DFT results

With DFT (r2SCAN), we obtain for MgNbRhZn (F-43m, No. 216) a reflectivity (450 nm) of 60 %, a reflectivity (550 nm) of 65 %, a reflectivity (633 nm) of 66 % and a reflectivity (650 nm) of 66 %.

With DFT (r2SCAN), we obtain for MgRh4In3 (I4/mmm, No. 139) a reflectivity (450 nm) of 49 %, a reflectivity (550 nm) of 53 %, a reflectivity (633 nm) of 53 % and a reflectivity (650 nm) of 53 %.

With DFT (r2SCAN), we obtain for BaAg2In5 (Immm, No. 71) a reflectivity (450 nm) of 67 %, a reflectivity (550 nm) of 71 %, a reflectivity (633 nm) of 73 % and a reflectivity (650 nm) of 73 %.

With DFT (r2SCAN), we obtain for UPd5Al2 (I4/mmm, No. 139) a reflectivity (450 nm) of 50 %, a reflectivity (550 nm) of 47 %, a reflectivity (633 nm) of 45 % and a reflectivity (650 nm) of 46 %.